According to DFT (r2SCAN), an O vacancy in amorphous In-Sn oxide (In:Sn = 1:1) (mean over sites) (remark: a learned potential made the glass; not checked against measurements) has a lowest single-hop vacancy migration barrier, charge +2 of 0.60 eV.

According to hybrid DFT (HSE06), H_i in a-In-Al-Zn-O (In:Al:Zn = 3:1:2) (mean over 3 sites with 2 Zn around the site) (remark: a learned potential made the glass; not checked against measurements; in r2SCAN it would probably ionise first at some sites) has an Ea,min of a single metal-to-metal H hop, q = -1 of 0.99 eV.